Calculated properties

DFT (PBE) run on rutile titanium(IV) oxide, uniaxial [001] strain of -1.2% finished: lowest optical phonon at the zone centre (negative if imaginary) = -50.12 cm⁻¹, mean electronic relative permittivity = 7.837, long-wavelength refractive index (mean over directions) = 2.799; vs experimental value: unstrained TiO2 (rutile, P42/mnm): electronic permittivity 7.33 (low temperature), refractive index 2.62 (smaller of the two principal indices)
DFT-LDA run on Sn2PbSi5 in P-42m finished: lowest optical phonon at the zone centre (negative if imaginary) = 59.07 cm⁻¹
DFT (PBEsol) run on Ga2AlP3 in I-4m2 finished: lowest optical phonon at the zone centre (negative if imaginary) = 96.63 cm⁻¹
DFT (PBE) run on Na2HgO2 in I4/mmm, [100], [001] shear strain component = +3.6% finished: lowest optical phonon at the zone centre (negative if imaginary) = 107.9 cm⁻¹
DFT (PBE) run on MoW3 in Fm-3m finished: lowest optical phonon at the zone centre (negative if imaginary) = 168.8 cm⁻¹
r2SCAN+rVV10 run on InBNP in P-6m2 finished: lowest optical phonon at the zone centre (negative if imaginary) = -113.4 cm⁻¹
PET-OMat-S (machine-learned potential) run on Pt2Pd2Si3Ge in Pm finished: lowest optical phonon at the zone centre (negative if imaginary) = 47.68 cm⁻¹
DFT (PBEsol) run on ScInN2 in R-3m, +0.8% biaxial strain in the (0001) plane finished: lowest optical phonon at the zone centre (negative if imaginary) = 130.4 cm⁻¹, mean electronic relative permittivity = 9.207, long-wavelength refractive index (mean over directions) = 3.034, birefringence (extraordinary less ordinary index) = -0.103
DFT (PBE) run on PbSc2SnO6 in P4/mmm finished: lowest optical phonon at the zone centre (negative if imaginary) = -206.3 cm⁻¹
r2SCAN meta-GGA run on indium monoarsenide in Pa-3 finished: lowest optical phonon at the zone centre (negative if imaginary) = 49.07 cm⁻¹
rigid-ion Morse (force field) run on Ba2CaTi3O9 in Cmmm finished: lowest optical phonon at the zone centre (negative if imaginary) = 82.32 cm⁻¹
GFN1-xTB (tight binding) run on In4GaAlN6 in P3m1 finished: lowest optical phonon at the zone centre (negative if imaginary) = 36.60 cm⁻¹
SevenNet-l3i5 (machine-learned potential) run on Pb2MgS2Se in P-3m1 finished: lowest optical phonon at the zone centre (negative if imaginary) = 40.30 cm⁻¹
PET-MAD-S 1.6+D3(BJ) (machine-learned potential) run on CdHgTe2 in P3m1 finished: lowest optical phonon at the zone centre (negative if imaginary) = 24.23 cm⁻¹
Stillinger-Weber (force field) run on Hg2SeTe in R3m, P = 1.5 GPa finished: lowest optical phonon at the zone centre (negative if imaginary) = 41.13 cm⁻¹
DFT (PBEsol) run on CdZn3SeTe3 in P3m1, at 1.5 GPa finished: lowest optical phonon at the zone centre (negative if imaginary) = 25.18 cm⁻¹